First-principles data

## gaseous Mo(CO), name: carbonylmolybdenum
ωB97M-V//ωB97X-D3(BJ) results
remark: not checked against measurements; spin-contaminated; not a one-electron transition, so may not be a spectrum's first strong band
vertical electron affinity: 0.87 eV

## gaseous Ru(EtCp)Me, name: (ethylcyclopentadienyl)(methyl)ruthenium
B2GP-PLYP-D3(BJ)//ωB97X-D3(BJ) results
remark: not checked against measurements; an electronic state is unsure
vertical electron affinity: 0.15 eV

## gaseous Ni(PF3)3, name: tris(trifluorophosphine)nickel
r²SCAN-D4//ωB97X-D3(BJ) results
remark: not checked against measurements
vertical electron affinity: 1.42 eV
electron affinity (adiabatic): 1.94 eV
anion vertical detachment energy: 2.28 eV

## gaseous VOF3, name: trifluorooxovanadium
CCSD(T)//ωB97X-D3(BJ) results
remark: not checked against measurements; a large triples correction
vertical electron affinity: 1.67 eV
electron affinity (adiabatic): 2.62 eV
anion vertical detachment energy: 3.25 eV

## gaseous MoCp(CO)3, name: tricarbonyl(cyclopentadienyl)molybdenum
r²SCAN-D4//ωB97X-D3(BJ) results
remark: not checked against measurements
vertical electron affinity: 2.18 eV
electron affinity (adiabatic): 2.60 eV
anion vertical detachment energy: 2.87 eV

## gaseous SiClBr, name: bromochlorosilylene
B2GP-PLYP-D3(BJ)//ωB97X-D3(BJ) results
remark: not checked against measurements
vertical electron affinity: 1.02 eV
electron affinity (adiabatic): 1.31 eV
anion vertical detachment energy: 1.51 eV

## gaseous Mo(CO)(NO), name: carbonyl(nitrosyl)molybdenum
B2GP-PLYP-D3(BJ)//ωB97X-D3(BJ) results
remark: not checked against measurements; the double hybrid and the other functionals disagree; a ground state's spin is unsure; spin-contaminated
vertical electron affinity: 1.92 eV
electron affinity (adiabatic): 1.95 eV

## gaseous CFBr, name: bromofluoromethylene
r²SCAN-D4//ωB97X-D3(BJ) results
remark: not checked against measurements
vertical electron affinity: 0.95 eV
electron affinity (adiabatic): 1.49 eV
anion vertical detachment energy: 1.96 eV

## gaseous BBr2I, name: dibromoiodoborane
ωB97M-V//ωB97X-D3(BJ) results
remark: not checked against measurements
vertical electron affinity: 0.50 eV
electron affinity (adiabatic): 0.95 eV
anion vertical detachment energy: 1.87 eV

## gaseous Nb(OMe)2, name: dimethoxoniobium
B2GP-PLYP-D3(BJ)//ωB97X-D3(BJ) results
remark: not checked against measurements; spin-contaminated
vertical electron affinity: 0.35 eV
electron affinity (adiabatic): 0.40 eV
anion vertical detachment energy: 0.40 eV

## gaseous Cu(hfac), name: (hexafluoroacetylacetonato)copper
r²SCAN-D4//ωB97X-D3(BJ) results
remark: not checked against measurements
vertical electron affinity: 1.26 eV
electron affinity (adiabatic): 1.73 eV
anion vertical detachment energy: 1.88 eV

## gaseous IrCl, name: iridium monochloride
PBE0-D3(BJ)//ωB97X-D3(BJ) results
remark: not checked against measurements; includes a large, rough spin-orbit shift
vertical electron affinity: 1.67 eV

## gaseous CrOF3, name: trifluorooxochromium
ωB97M-V//ωB97X-D3(BJ) results
remark: not checked against measurements; the double hybrid and the other functionals disagree
vertical electron affinity: 3.40 eV
electron affinity (adiabatic): 4.07 eV
anion vertical detachment energy: 4.71 eV

## gaseous YI2(OH), name: hydroxodiiodoyttrium
PBE0-D3(BJ)//ωB97X-D3(BJ) results
remark: not checked against measurements; probably a little low, as the bonds to iodine come out too short
vertical electron affinity: 1.17 eV
anion vertical detachment energy: 1.42 eV

## gaseous VO(OMe), name: methoxooxovanadium
ωB97M-V//ωB97X-D3(BJ) results
remark: not checked against measurements
vertical electron affinity: 1.03 eV
electron affinity (adiabatic): 1.22 eV
anion vertical detachment energy: 1.33 eV

## gaseous SeI4, name: selenium tetraiodide
ωB97M-V//ωB97X-D3(BJ) results
remark: not checked against measurements; probably a little low, as the bonds to iodine come out too short
vertical electron affinity: 2.82 eV
vertical detachment energy of the rearranged anion: 3.93 eV